Calculations on GdTiO3 [P6_3/mmc] with GGA-PBEsol yield an average volume per atom of 13 Å^3/atom.
Calculations on ZrIrAs [P-43m] with HSE yield a mean density of states in a window of roughly ±0.4 eV centred on E_F of 0.472 states/eV per atom.
With r²SCAN-L, we obtain for N [P-1] (remark: doubtful) an orientationally averaged effective hole mass (harmonic average) of 5.682 mₑ.
Calculations on Nb2Co3Sn2 [R3m] with r²SCAN yield a net magnetic moment μ of 0.4 μB/atom.
With r²SCAN, we obtain for TaRuCoAl [Pmmm] a mean density of states in a window of roughly ±0.2 eV centred on E_F of 0.365 states/eV per atom, an average electron speed at the Fermi level of 4.215 10⁵ m/s, a spin polarisation of the electronic states near the Fermi level of 88.54 % and a maximum site-projected spin moment of 1.239 μB.
With PET-MAD-S 1.6 (machine-learned potential), we obtain for Sc2PtCu2 [I4/mmm] an enthalpy of formation of -0.7 eV per atom.
Calculations on Sr4CoAg3 [R-3m] with r²SCAN+rVV10 (remark: not the ground state) yield an enthalpy of formation of 0.0 eV per atom.
Calculations on C5H10CdN4O4S2 [P212121] (at 2 GPa) with r²SCAN+D4 (remark: doubtful) yield an orientationally averaged effective hole mass (harmonic average) of 6.140 mₑ.
Calculations on WMnFeAl [F-43m] with HSE (remark: doubtful) yield a calculated bandgap of 0.3 eV.
With r²SCAN, we obtain for NbAu5 [Cmmm] an a-axis lattice constant of 4.393 Å, a b of 11.98 Å, a c-axis lattice parameter of 4.023 Å, a ρ_calc of 16.90 g/cm³, a mean nearest-neighbour (NN) spacing of 2.808 Å and a shortest Nb–X distance (X in the first shell) of 2.808 Å.
Calculations on C6H8N3O5Re [P-1] (P = 2 GPa) with vdW-DF-cx yield a calculated smallest direct gap of 3.209 eV.
With GGA-PBEsol, we obtain for CdZnS2 [P-4m2] (biaxially strained by -1.6% in the (110) plane) a lattice strain perpendicular to the (110) planes of 2.149 %.